crystal  method  remark  k_edge per path for hopping along the step foot (T = 25 °C) [s⁻¹]  k_edge per path for hopping along the step foot (T = 100 °C) [s⁻¹]  k_edge per path for hopping along the step foot (T = 250 °C) [s⁻¹]  k_edge per path for hopping along the step foot (T = 400 °C) [s⁻¹]
isolated iridium adatom at a B step on Ir(111)  transition-state theory on r2SCAN+rVV10  this method missed its lab check on barriers  4.7e-06  0.015  140  23000